DFT results

wurtzite-stannite Ag2HgSnSe4
functional: r2SCAN+rVV10
lowest antisite pair formation energy: 0.13 eV

Pt9Cu3B5 (P-62m), (21-30) surface
functional: r²SCAN
surface energy: 1.80 J/m^2

ThTiO4 (I4_1/amd)
functional: HSE06
calculated Eg (direct): 5.74 eV
bandgap calculated with spin–orbit coupling (SOC): 5.40 eV

Ba2AuBi (Fm-3m)
functional: r²SCAN
mean atomic volume: 36.4 A^3/atom

Y4ThN4 (R-3m)
functional: r²SCAN
shear modulus of elasticity: 65 GPa
elastic modulus (E): 166 GPa

Ba3Al3N5(10-1) surface (P-1), atoms: as cut
functional: r2SCAN+rVV10
VBM depth below vacuum (semi-local functional): 2.51 eV
electron affinity (semilocal DFT): 0.44 eV

Bi2InS4Cl (C2/m)
functional: HSE06
calculated Eg (direct): 2.41 eV

Pr4SbTe3(100) surface (I4/mmm)
functional: r²SCAN
NH3 adsorption energy ΔE_ads in the molecular state from r2SCAN: -0.88 eV

YRe2SiC (Cmcm)
functional: r2SCAN+rVV10
total magnetic moment per atom: 0.00 Bohr magnetons per atom

Sr2V3O9 (Cc)
functional: HSE06
calculated energy gap: 3.09 eV

AgHg2GaTe4 (I-42m), gap: HSE06, wavelength: 589, thickness: 500
functional: r2SCAN+rVV10 with independent particles and HSE06's gap
spread in the absorption edge across light polarizations: 0.04 eV
absorption coefficient at 589 nm: 16.67 per μm
theoretical maximum solar cell efficiency for a film 500 nm thick: 18.7 %
IPA optical dielectric constant: 11.07

Na2ReO3(10-1) surface (C2/m)
functional: r²SCAN
surface energy: 0.81 J/m^2